Simulation summary

Formula; Space group; Method; Result
Ba2Pt2Ag; Immm; DFT-r2SCAN; "unscreened Drude plasma energy 3.42 eV; lowest unscreened intraband plasma energy over electric-field directions 2.15 eV; lowest plasmon excitation energy 19.78 eV; opaque-surface solar absorptance α_sol 54 %; visible light transmittance of a 10 nm film 35 %; spectral width of the hyperbolic regime 0.00 eV"
AuInGa3; P21/m; DFT-r2SCAN; "unscreened Drude plasma energy 6.48 eV; lowest unscreened intraband plasma energy over electric-field directions 5.58 eV; lowest plasmon excitation energy 12.79 eV; quasi-static Q_LSPR (−ε1/ε2) at 633 nm 1.1; opaque-surface solar absorptance α_sol 18 %; visible light transmittance of a 10 nm film 13 %"
Ca4Zn3Al; R-3m; DFT-r2SCAN; "unscreened Drude plasma energy 5.73 eV; lowest unscreened intraband plasma energy over electric-field directions 5.64 eV; lowest plasmon excitation energy 11.64 eV; quasi-static Q_LSPR (−ε1/ε2) at 633 nm 0.13; opaque-surface solar absorptance α_sol 33 %; visible light transmittance of a 10 nm film 32 %"
HfAu6Zn; C2/m; DFT-r2SCAN; "unscreened Drude plasma energy 4.37 eV; lowest unscreened intraband plasma energy over electric-field directions 3.45 eV; quasi-static Q_LSPR (−ε1/ε2) at 633 nm 0.23; opaque-surface solar absorptance α_sol 38 %; visible light transmittance of a 10 nm film 21 %; spectral width of the hyperbolic regime 0.00 eV"
Ag2Nb3TeSe6; Amm2; DFT-r2SCAN; "unscreened Drude plasma energy 1.78 eV; lowest unscreened intraband plasma energy over electric-field directions 1.23 eV; lowest plasmon excitation energy 0.65 eV; width of the transparency window above the plasmon 0.46 eV; opaque-surface solar absorptance α_sol 62 %; visible light transmittance of a 10 nm film 36 %"
CaPtP; P-6m2; DFT-r2SCAN; "unscreened Drude plasma energy 5.49 eV; lowest unscreened intraband plasma energy over electric-field directions 2.30 eV; lowest plasmon excitation energy 14.59 eV; onset of interband transitions 0.95 eV; quasi-static Q_LSPR (−ε1/ε2) at 633 nm 1.0; opaque-surface solar absorptance α_sol 46 %"
Sc5PtAl4; P4/mmm; DFT-r2SCAN; "unscreened Drude plasma energy 3.28 eV; lowest unscreened intraband plasma energy over electric-field directions 2.42 eV; lowest plasmon excitation energy 14.15 eV; quasi-static Q_LSPR (−ε1/ε2) at 633 nm 0.09; opaque-surface solar absorptance α_sol 43 %; visible light transmittance of a 10 nm film 20 %"
Pd12GaSb3; P4/mmm; DFT-r2SCAN; "unscreened Drude plasma energy 3.26 eV; lowest unscreened intraband plasma energy over electric-field directions 2.72 eV; lowest plasmon excitation energy 13.78 eV; quasi-static Q_LSPR (−ε1/ε2) at 633 nm 0.12; opaque-surface solar absorptance α_sol 38 %; visible light transmittance of a 10 nm film 15 %"
BaY2Zn3; P4/mmm; DFT-r2SCAN; "unscreened Drude plasma energy 3.72 eV; lowest unscreened intraband plasma energy over electric-field directions 2.81 eV; lowest plasmon excitation energy 11.35 eV; quasi-static Q_LSPR (−ε1/ε2) at 633 nm 0.08; opaque-surface solar absorptance α_sol 43 %; visible light transmittance of a 10 nm film 29 %"
Sr2Au2SbP; P-6m2; r2SCAN+rVV10; "unscreened Drude plasma energy 1.67 eV; lowest unscreened intraband plasma energy over electric-field directions 0.23 eV; lowest plasmon excitation energy 12.50 eV; opaque-surface solar absorptance α_sol 60 %; visible light transmittance of a 10 nm film 23 %; spectral width of the hyperbolic regime 0.00 eV"
Ca2Cu2Ga; Immm; DFT-r2SCAN; "unscreened Drude plasma energy 4.46 eV; lowest unscreened intraband plasma energy over electric-field directions 2.70 eV; lowest plasmon excitation energy 3.23 eV; width of the transparency window above the plasmon 0.00 eV; quasi-static Q_LSPR (−ε1/ε2) at 633 nm 1.0; opaque-surface solar absorptance α_sol 32 %"
B11 TiCu; -; DFT-r2SCAN; "unscreened Drude plasma energy 4.31 eV; lowest unscreened intraband plasma energy over electric-field directions 3.64 eV; lowest plasmon excitation energy 15.11 eV; opaque-surface solar absorptance α_sol 43 %; visible light transmittance of a 10 nm film 15 %; spectral width of the hyperbolic regime 0.00 eV"